Calculated properties

crystal & space group & method & result \\
\hline
Ag4Zn7Ga & P-3m1 & r²SCAN & volume 15.5 Å³/atom \\
C28H28MnN6O12 & P-1 & r²SCAN+rVV10 & net moment 0.07 μB/atom \\
Mg3Ga2Cl8 & C2/m, no. 12 & r²SCAN+rVV10 & hole mass (at 9° from a) 0.66 m_e; hole mass (at 9° from the normal to the ab plane) 1.6 m_e; hole mass (along b) 4.8 m_e \\
BaZrGe2O7 & C2, no. 5 & r²SCAN shifted to the HSE06 gap & refractive index at long wavelengths 1.82; electronic permittivity 3.33; refractive index at 589 nm 1.85; birefringence at long wavelengths 0.043; birefringence at 589 nm 0.044; Abbe number 45 \\